Calculated properties

scalar-relativistic r2SCAN run on an isolated pair of neutral Ti and Bi atoms, lowest electronic state found finished: energy of the highest occupied orbital at an internuclear distance of 1.3 Å = -4.37 eV, energy of the highest occupied orbital at an internuclear distance of 1.4 Å = -3.92 eV, energy of the highest occupied orbital at an internuclear distance of 1.5 Å = -3.36 eV, energy of the highest occupied orbital at an internuclear distance of 1.6 Å = -3.93 eV, energy of the highest occupied orbital at an internuclear distance of 1.8 Å = -4.10 eV, energy of the highest occupied orbital at an internuclear distance of 2 Å = -4.10 eV
scalar-relativistic r2SCAN run on pair of neutral Ar and Cu atoms in vacuum, lowest electronic state found finished: energy of the highest occupied orbital at an internuclear distance of 1.1 Å = -3.80 eV, energy of the highest occupied orbital at an internuclear distance of 1.2 Å = -3.82 eV, energy of the highest occupied orbital at an internuclear distance of 1.3 Å = -3.82 eV, energy of the highest occupied orbital at an internuclear distance of 1.4 Å = -3.81 eV, energy of the highest occupied orbital at an internuclear distance of 1.5 Å = -3.81 eV, energy of the highest occupied orbital at an internuclear distance of 1.6 Å = -3.84 eV
scalar-relativistic r2SCAN run on pair of neutral S and Sr atoms in vacuum, lowest electronic state found finished: energy of the highest occupied orbital at an internuclear distance of 1.8 Å = -3.32 eV, energy of the highest occupied orbital at an internuclear distance of 2 Å = -3.85 eV, energy of the highest occupied orbital at an internuclear distance of 2.2 Å = -4.12 eV
scalar-relativistic r2SCAN run on an isolated pair of neutral Mn and Pd atoms, lowest electronic state found finished: energy of the highest occupied orbital at an internuclear distance of 0.25 Å = -1.78 eV, energy of the highest occupied orbital at an internuclear distance of 0.3 Å = -2.97 eV, energy of the highest occupied orbital at an internuclear distance of 0.35 Å = -4.21 eV, energy of the highest occupied orbital at an internuclear distance of 0.4 Å = -5.01 eV, energy of the highest occupied orbital at an internuclear distance of 0.45 Å = -4.94 eV, energy of the highest occupied orbital at an internuclear distance of 0.5 Å = -4.58 eV
scalar-relativistic r2SCAN run on pair of neutral Se and Cd atoms in vacuum, lowest electronic state found finished: energy of the highest occupied orbital at an internuclear distance of 1.3 Å = -6.69 eV, energy of the highest occupied orbital at an internuclear distance of 1.4 Å = -6.52 eV, energy of the highest occupied orbital at an internuclear distance of 1.5 Å = -6.36 eV, energy of the highest occupied orbital at an internuclear distance of 1.6 Å = -6.22 eV, energy of the highest occupied orbital at an internuclear distance of 1.8 Å = -5.93 eV, energy of the highest occupied orbital at an internuclear distance of 2 Å = -5.66 eV
scalar-relativistic r2SCAN run on pair of neutral Ti and Pd atoms in vacuum, lowest electronic state found finished: energy of the highest occupied orbital at an internuclear distance of 2 Å = -3.47 eV
scalar-relativistic r2SCAN run on pair of neutral Li and Ga atoms in vacuum, lowest electronic state found finished: energy of the highest occupied orbital at an internuclear distance of 1.3 Å = -4.27 eV, energy of the highest occupied orbital at an internuclear distance of 1.4 Å = -4.10 eV, energy of the highest occupied orbital at an internuclear distance of 1.5 Å = -3.94 eV, energy of the highest occupied orbital at an internuclear distance of 1.6 Å = -3.81 eV, energy of the highest occupied orbital at an internuclear distance of 1.8 Å = -3.58 eV, energy of the highest occupied orbital at an internuclear distance of 2 Å = -3.41 eV
scalar-relativistic r2SCAN run on pair of neutral Cs and Hf atoms in vacuum, lowest electronic state found finished: energy of the highest occupied orbital at an internuclear distance of 0.9 Å = -3.22 eV, energy of the highest occupied orbital at an internuclear distance of 1 Å = -3.24 eV, energy of the highest occupied orbital at an internuclear distance of 1.1 Å = -3.22 eV, energy of the highest occupied orbital at an internuclear distance of 1.2 Å = -3.32 eV, energy of the highest occupied orbital at an internuclear distance of 1.3 Å = -3.46 eV, energy of the highest occupied orbital at an internuclear distance of 1.4 Å = -3.66 eV
scalar-relativistic r2SCAN run on pair of neutral Ca and Te atoms in vacuum, lowest electronic state found finished: energy of the highest occupied orbital at an internuclear distance of 1.2 Å = -3.41 eV, energy of the highest occupied orbital at an internuclear distance of 1.3 Å = -3.33 eV, energy of the highest occupied orbital at an internuclear distance of 1.4 Å = -2.67 eV, energy of the highest occupied orbital at an internuclear distance of 1.5 Å = -3.64 eV, energy of the highest occupied orbital at an internuclear distance of 1.6 Å = -3.70 eV, energy of the highest occupied orbital at an internuclear distance of 1.8 Å = -3.76 eV
scalar-relativistic r2SCAN run on pair of neutral S and Os atoms in vacuum, lowest electronic state found finished: energy of the highest occupied orbital at an internuclear distance of 0.7 Å = -5.30 eV, energy of the highest occupied orbital at an internuclear distance of 0.8 Å = -5.61 eV, energy of the highest occupied orbital at an internuclear distance of 0.9 Å = -4.98 eV, energy of the highest occupied orbital at an internuclear distance of 1 Å = -4.53 eV, energy of the highest occupied orbital at an internuclear distance of 1.1 Å = -4.32 eV, energy of the highest occupied orbital at an internuclear distance of 1.2 Å = -5.08 eV
scalar-relativistic r2SCAN run on an isolated pair of neutral C and Sb atoms, lowest electronic state found (remark: the basis may hold a barely bound electron too tightly) finished: energy of the highest occupied orbital at an internuclear distance of 0.15 Å = -0.82 eV
scalar-relativistic r2SCAN run on pair of neutral Li and Hg atoms in vacuum, lowest electronic state found finished: energy of the highest occupied orbital at an internuclear distance of 0.125 Å = -5.30 eV, energy of the highest occupied orbital at an internuclear distance of 0.15 Å = -5.25 eV, energy of the highest occupied orbital at an internuclear distance of 0.2 Å = -5.20 eV, energy of the highest occupied orbital at an internuclear distance of 0.25 Å = -5.15 eV, energy of the highest occupied orbital at an internuclear distance of 0.3 Å = -5.05 eV, energy of the highest occupied orbital at an internuclear distance of 0.35 Å = -4.54 eV
scalar-relativistic r2SCAN run on pair of neutral Sb and Pb atoms in vacuum, lowest electronic state found finished: energy of the highest occupied orbital at an internuclear distance of 0.9 Å = -2.52 eV, energy of the highest occupied orbital at an internuclear distance of 1 Å = -2.22 eV, energy of the highest occupied orbital at an internuclear distance of 1.1 Å = -2.54 eV, energy of the highest occupied orbital at an internuclear distance of 1.2 Å = -3.03 eV, energy of the highest occupied orbital at an internuclear distance of 1.3 Å = -3.51 eV, energy of the highest occupied orbital at an internuclear distance of 1.4 Å = -3.94 eV
scalar-relativistic r2SCAN run on pair of neutral Sr and Re atoms in vacuum, lowest electronic state found finished: energy of the highest occupied orbital at an internuclear distance of 1.4 Å = -4.31 eV, energy of the highest occupied orbital at an internuclear distance of 1.5 Å = -3.73 eV, energy of the highest occupied orbital at an internuclear distance of 1.6 Å = -3.22 eV, energy of the highest occupied orbital at an internuclear distance of 1.8 Å = -2.62 eV, energy of the highest occupied orbital at an internuclear distance of 2 Å = -3.71 eV, energy of the highest occupied orbital at an internuclear distance of 2.2 Å = -3.50 eV
scalar-relativistic r2SCAN run on pair of neutral Ge and Zr atoms in vacuum, lowest electronic state found finished: energy of the highest occupied orbital at an internuclear distance of 0.7 Å = -4.23 eV, energy of the highest occupied orbital at an internuclear distance of 0.8 Å = -4.36 eV, energy of the highest occupied orbital at an internuclear distance of 0.9 Å = -4.41 eV, energy of the highest occupied orbital at an internuclear distance of 1 Å = -3.90 eV, energy of the highest occupied orbital at an internuclear distance of 1.1 Å = -3.41 eV, energy of the highest occupied orbital at an internuclear distance of 1.2 Å = -3.00 eV
scalar-relativistic r2SCAN run on pair of neutral Be and Ta atoms in vacuum, lowest electronic state found finished: energy of the highest occupied orbital at an internuclear distance of 0.15 Å = -5.31 eV, energy of the highest occupied orbital at an internuclear distance of 0.2 Å = -5.31 eV, energy of the highest occupied orbital at an internuclear distance of 0.25 Å = -5.13 eV, energy of the highest occupied orbital at an internuclear distance of 0.3 Å = -4.76 eV, energy of the highest occupied orbital at an internuclear distance of 0.35 Å = -5.77 eV, energy of the highest occupied orbital at an internuclear distance of 0.4 Å = -5.64 eV